According to DFT-r2SCAN, GaAl6NSb6 (Cm) has a density of 4.505 g/cm³, a mean distance to the nearest neighbour of 2.451 Å, a lattice constant a of 17.87 Å, a lattice constant b of 4.217 Å, a lattice constant c of 10.23 Å and a β of the conventional cell of 111.1 °. At the M06-SX level, NbAg3 (P4/nmm) shows a density of states within about 0.2 eV of the Fermi level of 0.335 states/eV per atom. According to DFT (LDA), lead(II) pyrophosphate (C2/m) has a hole mass (harmonic mean over directions) of 0.799 m_e. According to DFT-PBEsol, ordered AgCdIn0.5Ga0.5 (Pm) ((001) in-plane biaxial strain of +1.2%) has a computed band gap of 0.00 eV.